Computed values

According to DFT-r2SCAN, Be2Pd [Pnma, No. 62] has a bulk modulus of 166 GPa.